SrZnSnF6 (P312) was studied in r2SCAN, where its largest purely electronic Pockels coefficient rel equals 0.32 pm/V.
Within r2SCAN with spin–orbit coupling, n-type carriers in TlErSe2 (R-3m) is found to have a thermoelectric power (TEP) at 900 K with doping of 1e+18 per cubic centimetre of -758 μV K⁻¹, a thermoelectric power (TEP) at 900 K with doping of 1e+19 per cubic centimetre of -564 μV K⁻¹, a thermoelectric power (TEP) at 900 K with doping of 1e+20 per cubic centimetre of -368 μV K⁻¹ and a thermoelectric power (TEP) at 900 K with doping of 1e+21 per cubic centimetre of -184 μV K⁻¹.